First-principles data

Sb2Te5 (No. 43) was studied in PBE0-1/3, where its calculated smallest direct gap equals 2.414 eV.

Within RS-DDH, Sr2PtSe (No. 123) is found to have a calculated smallest direct gap of 1.837 eV.

Within AM05, ScInAl2N4 (No. 166) (P = 10 GPa) is found to have a calculated smallest direct gap of 2.311 eV.

TiIrZnAl (No. 216) was studied in AK13, where its calculated smallest direct gap equals 1.023 eV.

K2MgCdP2 (P-4m2) was studied in LDA (VWN), where its calculated smallest direct gap equals 0.806 eV.

Within DFT (r2SCAN), ordered Ge0.5Si0.5C (No. 160) is found to have a calculated smallest direct gap of 3.101 eV.

Within DFT (r2SCAN), SnTiO3 (No. 166) (fixed ZnTiO3 cell) (remark: doubtful: a control may not isolate what it is meant to, or may not be quite as described) is found to have a calculated smallest direct gap of 0.801 eV.

Within rev-vdW-DF2, Ba2NF (No. 166) is found to have a calculated smallest direct gap of 0.918 eV.